First-principles data

triclinic Li<sub>2</sub>FeWO<sub>6</sub> [P1] was studied in HSE06, where its maximum magnitude of the atomic-sphere moment μ(Fe) equals 3.31 Bohr magnetons and its maximum magnitude of the atomic-sphere moment μ(O) equals 0.16 Bohr magnetons.
Within r2SCAN, orthorhombic PdZn<sub>3</sub> [Pmmn] (remark: metallic, and in good metals electrons carry most of the heat) is found to have a B/G of 3.01, a longitudinal sound velocity of 4.55 km s⁻¹, a transverse elastic wave velocity v<sub>t</sub> of 2.18 km s⁻¹, a Debye sound velocity v<sub>D</sub> of 2.46 km s⁻¹, a Debye temperature T<sub>D</sub> of 304 K and a lower limit of lattice thermal conductivity of 0.86 W/mK.
Within r2SCAN, monoclinic La<sub>2</sub>Cu<sub>2</sub>Al [C2/c] is found to have an unscreened intraband plasma energy of 2.74 eV, a smallest principal value of unscreened ħω_p of 2.49 eV, a lowest plasmon energy of 11.89 eV, a LSPR quality factor −ε′/ε″ (λ = 633 nm) of 0.50, a solar absorptance α<sub>s</sub> (opaque) of 36 % and a visible light transmittance of a 10 nm film of 26 %.
Within r2SCAN, Mg4Zn3In [P4/mmm] is found to have an unscreened intraband plasma energy of 8.82 eV, a lowest plasmon energy of 11.66 eV, a LSPR quality factor −ε′/ε″ (λ = 633 nm) of 2.1, a solar absorptance α<sub>s</sub> (opaque) of 14 %, a visible light transmittance of a 10 nm film of 21 % and a hyperbolic window width of 0.00 eV.
CaCuAs [P63/mmc] was studied in r2SCAN, where its rate of change of the band gap with pressure equals 0.8 meV/GPa, its calculated derivative of the band gap with respect to ln V equals -0.05 eV, its calculated direct-gap volume deformation potential a<sub>V</sub> equals -5.42 eV and its bulk modulus −V(∂P/∂V) equals 66.7 GPa.
monoclinic SbP<sub>2</sub> [C2/m] was studied in r2SCAN+rVV10, where its reflectance at 450 nm equals 41 %, its reflectance at 550 nm equals 44 %, its reflectance at 633 nm equals 45 % and its reflectance at 650 nm equals 46 %.
cubic NbVZn<sub>4</sub> [F-43m] was studied in r2SCAN, where its density of states at the Fermi level equals 0.80 per eV per atom.
Within r2SCAN, Zr3Ti2Ge3 [P63/mcm] is found to have an average Bader charge of Zr of 1.15 e, an average Bader charge of Ti of 1.06 e and an average Bader charge of Ge of -1.86 e.
Within r2SCAN+rVV10, monoclinic CsRb<sub>2</sub>YBr<sub>6</sub> [P2<sub>1</sub>/c] is found to have an electron band mass of 3.50 mₑ.
C12H12N4O8P2Zn2 [P21/c] was studied in r2SCAN+rVV10 shifted to the HSE06 gap, where its threshold energy for direct absorption of 1 per micrometer equals 4.63 eV, its calculated absorption onset relative to the band gap equals 0.00 eV, its threshold energy for direct absorption of 10 per micrometer equals 4.63 eV, its linear absorption coefficient (direct transitions, 589 nm) equals 0.00 per μm and its ideal solar conversion efficiency of a 0.5 micron thick PV cell without phonon-assisted absorption equals 0.0 %.
Within r2SCAN, hexagonal ScMn<sub>6</sub>Si<sub>6</sub> [P6/mmm] is found to have a formation energy from the elements of -0.43 eV per atom.
Ti3GaC [P2/m] was studied in r2SCAN, where its formation energy from the elements equals -0.65 eV per atom.
Within HSE06, Li4Sc3GaS8 [R-3m] is found to have a calculated fundamental gap including spin–orbit effects of 1.64 eV.
Within r2SCAN+U+rVV10 shifted to the HSE06 gap, triclinic CsBe<sub>2</sub>MnCl<sub>8</sub> [P-1] is found to have a long-wavelength limit of the optical refractive index n<sub>∞</sub> of 2.08, an ε<sub>∞</sub> of 4.31, a n(589 nm) of 1.63, a static electronic birefringence of 0.435, a birefringence at a wavelength of 589 nm of 0.116 and a threshold energy for direct absorption of 1 per micrometer of 1.33 eV.
Within r2SCAN+U, CaNi2(P2O7)2 [P1] is found to have a stiffness coefficient c<sub>24</sub> of 3.0 GPa, a stiffness coefficient c<sub>25</sub> of -0.7 GPa, a stiffness coefficient c<sub>26</sub> of -13.3 GPa, a stiffness coefficient c<sub>34</sub> of 12.5 GPa, a stiffness coefficient c<sub>35</sub> of 5.7 GPa and a stiffness coefficient c<sub>36</sub> of 9.9 GPa.
rhombohedral Mg<sub>2</sub>AlSbO<sub>6</sub> [R3] was studied in r2SCAN, where its rate of change of the band gap with pressure equals 48.9 meV/GPa, its calculated derivative of the band gap with respect to ln V equals -9.48 eV, its calculated direct-gap volume deformation potential a<sub>V</sub> equals -9.64 eV and its bulk modulus −V(∂P/∂V) equals 194 GPa.
tetragonal Ca<sub>2</sub>Rh<sub>4</sub>PdAs<sub>3</sub> [P-4m2] was studied in r2SCAN, where its average Bader charge of Ca equals 1.43 e, its average Bader charge of Rh equals -0.45 e, its average Bader charge of Pd equals -0.31 e and its average Bader charge of As equals -0.25 e.
Within r2SCAN, orthorhombic Pd<sub>6</sub>Ag<sub>5</sub>Al [Cmmm] is found to have an orbital-resolved DOS at E<sub>F</sub> for Pd 4d (eV⁻¹ per Pd atom) of 0.14, an orbital-resolved DOS at E<sub>F</sub> for Ag 4d (eV⁻¹ per Ag atom) of 0.049 and an orbital-resolved DOS at E<sub>F</sub> for Al 3p (eV⁻¹ per Al atom) of 0.26.
Y2CoRhZn [Imm2, no. 44] was studied in r2SCAN, where its maximum sphere-projected spin moment equals 1.27 Bohr magnetons.
Within r2SCAN, tetragonal V<sub>2</sub>Rh<sub>9</sub>Pt [P4/mmm] is found to have an interband imaginary permittivity ε″ at 0.5 eV of 166, an interband imaginary permittivity ε″ at 0.75 eV of 120, an interband imaginary permittivity ε″ at 1 eV of 92, an interband imaginary permittivity ε″ at 1.25 eV of 87, an interband imaginary permittivity ε″ at 1.5 eV of 69 and an interband imaginary permittivity ε″ at 2 eV of 44.
Within r2SCAN, monoclinic Sn<sub>2</sub>OF<sub>2</sub> [P2<sub>1</sub>/m] is found to have a r2SCAN band gap before spin-orbit correction of 1.72 eV.
Within r2SCAN, tetragonal Sc<sub>3</sub>CuAg<sub>2</sub> [P4/mmm] (remark: metallic, and in good metals electrons carry most of the heat) is found to have a B/G of 2.41, a longitudinal sound velocity of 4.83 km s⁻¹, a transverse elastic wave velocity v<sub>t</sub> of 2.50 km s⁻¹, a Debye sound velocity v<sub>D</sub> of 2.80 km s⁻¹, a Debye temperature T<sub>D</sub> of 312 K and a lower limit of lattice thermal conductivity of 0.77 W/mK.
Within r2SCAN+U, orthorhombic EuNiO<sub>3</sub> [Pnma] is found to have a minimum Ni–O interatomic distance of 1.94 Å and a minimum Eu–O interatomic distance of 2.32 Å.
Within r2SCAN, orthorhombic Sc<sub>6</sub>AuC<sub>4</sub> [Cmcm] is found to have a cell volume per atom of 15.4 A^3/atom.